Simulation summary

r²SCAN gives La2Ir2Ga3 in C2/m a modulus of rigidity of 35.9 GPa, an E of 96.8 GPa, a Poisson's ratio of 0.35, a volumetric mass density of 10 g/cm^3, a bulk modulus B of 104 GPa and an AU of 1.4.
r²SCAN predicts that Rh5Ir2Pt in I4/mmm has a Fermi-level DOS including spin-orbit effects of 1.12 per eV per atom and an atomization energy per atom with SOC of 5.57 eV per atom.
r2SCAN+rVV10 gives BaAgPoF in P4/nmm an energy above hull (E_hull) of 0.0 meV per atom, a crystal binding energy relative to isolated atoms of 4.26 eV per atom, a volumetric mass density of 7.67 g/cm^3 and an E_form (SOC) of -2.032 eV per atom.
r2SCAN+U gives BiCuNiO4 in Imma a slope of ln(magnetic moment) vs. ln(volume) of 0.34 and a bulk modulus B of 130 GPa.
r2SCAN+U gives SrLaFe2O6 in R32 a Fe–O nearest-neighbor distance of 1.96 Å, a La–O nearest-neighbor distance of 2.48 Å and a Sr–O nearest-neighbor distance of 2.55 Å.
r2SCAN+rVV10 gives LaSe2 in Pma2 an electron DOS mass mde of 0.42 m₀, a conduction band effective density of states Nc at 300 K of 6.9e+18 per cm³, an energy separation between the two lowest conduction bands of 0.62 eV, a hole effective mass mp* of 0.22 m₀, a valence band DOS mass of 2.1 m₀ and a NV (300 K) of 7.5e+19 per cm³.
r²SCAN predicts that Pt12AgZn3 in P4/mmm has a bare conduction-electron plasma energy Ep of 5.33 eV, a minimum Drude plasma frequency over polarization directions of 5.22 eV, a plasmonic FOM (−Re ε/Im ε) at 633 nm of 0.59, a fraction of incident sunlight absorbed by an opaque specimen of 28 %, a daylight transmittance of a 10 nm film of 20 % and a hyperbolic spectral bandwidth Δ(ħω) of 0.00 eV.
r²SCAN gives Y3CS2 in Immm a reflectivity at 450 nm of 25 %, a reflectivity at 550 nm of 25 %, a reflectivity at 633 nm of 21 % and a reflectivity at 650 nm of 20 %.
r²SCAN gives Ta3WIr4 in Pmmm an ε2 at 0.5 eV excluding the intraband (Drude) term of 62, an ε2 at 0.75 eV excluding the intraband (Drude) term of 42, an ε2 at 1 eV excluding the intraband (Drude) term of 30, an ε2 at 1.25 eV excluding the intraband (Drude) term of 16, an ε2 at 1.5 eV excluding the intraband (Drude) term of 13 and an ε2 at 2 eV excluding the intraband (Drude) term of 16.
r²SCAN gives Rb2KDyF6 in P21/c an effective mass of holes in the b direction of 30 m₀.
r²SCAN gives Pd5SnSb in P4/mmm a Pd–Sb nearest-neighbor distance of 2.66 Å, a shortest Pd–Pd distance of 2.83 Å and a Pd–Sn nearest-neighbor distance of 2.83 Å.
r2SCAN shifted to the HSE06 gap gives YF3 in P6_3/mmc a direct absorption onset at α = 1 μm⁻¹ of 9.90 eV, a calculated offset of the absorption onset above the band gap of 0.11 eV, a direct absorption onset at α = 10 μm⁻¹ of 10.01 eV, a direct-transition absorption coefficient α(589 nm) of 0.00 per μm and a theoretical maximum power conversion efficiency of a 0.5 μm thick solar cell from direct absorption of 0.0 %.
r²SCAN predicts that Ni2RhZn2 in C2/m has a density of electronic states at εF of 0.71 per eV per atom.
r2SCAN+rVV10 gives Rb3SmY2Se6 in C2/m a VB1–VB2 splitting of 0.00 eV.
r²SCAN gives NaMg4Pd5 in P4/mmm an enthalpy of formation of -0.59 eV per atom.
r²SCAN predicts that MgCu5Al2 in P4/mmm has a reflectivity at 450 nm of 57 %, a reflectivity at 550 nm of 48 %, a reflectivity at 633 nm of 37 % and a reflectivity at 650 nm of 43 %.
r2SCAN+U predicts that Sr3FeRhO6 in R-3c has a bulk/shear modulus ratio of 1.86, a longitudinal speed of sound of 6.08 km s⁻¹, a transverse sound velocity of 3.40 km s⁻¹, an average speed of sound of 3.79 km s⁻¹, a Debye temperature θD of 476 K and a κ_min of 1.3 W/m·K.
r2SCAN+U+rVV10 gives K2LiMnCl5 in Cmc2_1 a me* of 40.00 m₀.
r2SCAN+U gives LuTiF6 in Immm an enthalpy of formation of -4.00 eV per atom.
r2SCAN+U shifted to the HSE06 gap gives RaMnO2 in P3_121 a refractive index perpendicular to the c axis at 589 nm of 2.09 and a refractive index at 589 nm for light polarized along c of 2.13.
r2SCAN+U gives NaFe2(HPO4)(PO4) in P-1 an electric field gradient (EFG) Vzz at sodium nuclei of -0.51 ×10²¹ V/m², a Na-site field-gradient asymmetry parameter of 0.28, a Na quadrupolar coupling magnitude of 1.28 MHz, a highest nuclear quadrupole resonance frequency of sodium of 0.650 MHz, an electric field gradient (EFG) Vzz at hydrogen nuclei of 2.54 ×10²¹ V/m² and a H-site field-gradient asymmetry parameter of 0.14.
r2SCAN+rVV10 gives TlCeAuSe3 in Cmcm an average Bader charge of Tl of 0.61 e, an average Bader charge of Ce of 1.81 e, an average Bader charge of Au of -0.16 e and an average Bader charge of Se of -0.75 e.
r²SCAN predicts that Sc5Ti in Cmmm has a maximum ρλ over the transport axes of 35.5 ×10⁻¹⁶ Ω m² and a current spin polarisation P of -29 %.
r²SCAN predicts that Ca3Zn2Sn7 in P2/m has an occupation n_3d per Zn atom of 10, a Zn 3d-band center vs. EF (occupied states) of -8.01 eV, an occupation n_5s per Sn atom of 1.7, a Sn 5s-band center vs. EF (occupied states) of -7.24 eV, an occupation n_5p per Sn atom of 3.1 and a Sn 5p-band center vs. EF (occupied states) of -2.89 eV.